When BaCoF4 (space group Cmc21) is calculated with r2SCAN+U, the largest atomic magnetic moment is 2.61 μ_B, the μ_0M_s is 0.00 T and the energetic preference for ferromagnetism over the lowest-lying alternative ordering is -21 meV per magnetic atom. Measurements on BaCoF4 (Cmc21) find an ordered moment of 3.4 μB (for Co, 4.7 K). When Fe2TiO5 (iron(III) titanate) (space group Cmc21) is calculated with r2SCAN+U, the largest atomic magnetic moment is 3.68 μ_B, the μ_0M_s is 0.00 T and the energetic preference for ferromagnetism over the lowest-lying alternative ordering is -186 meV per magnetic atom. When MoW2O7 (space group P21) is calculated with r2SCAN+U+rVV10 (remark: the magnetic order is undecided), the largest atomic magnetic moment is 1.69 μ_B, the μ_0M_s is 0.40 T, the absolute spin polarisation at the Fermi level is 100 % and the energetic preference for ferromagnetism over the lowest-lying alternative ordering is 1 meV per magnetic atom. When Rh2Mn2C (space group P4/mmm) is calculated with DFT (r2SCAN), the largest atomic magnetic moment is 4.29 μ_B, the μ_0M_s is 0.00 T, the absolute spin polarisation at the Fermi level is 0.00 % and the energetic preference for ferromagnetism over the lowest-lying alternative ordering is -146 meV per magnetic atom. When FeYC2 (space group Amm2) is calculated with DFT (r2SCAN), the largest atomic magnetic moment is 1.80 μ_B, the μ_0M_s is 0.00 T, the absolute spin polarisation at the Fermi level is 0.00 % and the energetic preference for ferromagnetism over the lowest-lying alternative ordering is -32.9 meV per magnetic atom. When layered perovskite SRO214 (space group I4/mmm) is calculated with DFT (r2SCAN) (remark: the magnetic order is undecided), the largest atomic magnetic moment is 1.09 μ_B, the μ_0M_s is 0.24 T, the absolute spin polarisation at the Fermi level is 99 % and the energetic preference for ferromagnetism over the lowest-lying alternative ordering is 2 meV per magnetic atom. We ran r2SCAN+D4 on Hf2V (space group P-3m1) and found that its largest atomic magnetic moment is 2.10 μ_B, its μ_0M_s is 0.45 T, its absolute spin polarisation at the Fermi level is 17 % and its energetic preference for ferromagnetism over the lowest-lying alternative ordering is 38 meV per magnetic atom. We ran DFT (r2SCAN) on NiMnNbTi (space group F-43m) and found that its largest atomic magnetic moment is 0.76 μ_B, its μ_0M_s is 0.00 T, its absolute spin polarisation at the Fermi level is 0.00 % and its energetic preference for ferromagnetism over the lowest-lying alternative ordering is -32.7 meV per magnetic atom.